Calculated properties

compound, symmetry, functional, formation energy per atom [eV atom⁻¹]
InPt₂Sc₂, P4/mbm, r2SCAN, -1.14
NpCe₂Li₃S₆, C2/m, r2SCAN, -2.00
MgCaSi, P4/nmm, r2SCAN, -0.48
AuSbAs₂, R3m, r2SCAN, 0.09
Al₃AgSc₃Ge₂, P6̄2m, r2SCAN, -0.60
RhGaNiO₄, P4₁22, r2SCAN+U, -1.50
PdCoRb₂O₄, Amm2, r2SCAN+U, -1.17
Ba₂CaV₂O₁₈P₄, Pc, r2SCAN, -2.79
CoNiGa2, P4/mmm, r2SCAN, -0.28
PdRh₂RuLa₈, P2/m, r2SCAN, -0.49
TmSO₅H, P2₁/c, r2SCAN, -2.31
C₈H₁₀F₃N₃O₃, P1̄, r2SCAN+rVV10, -0.60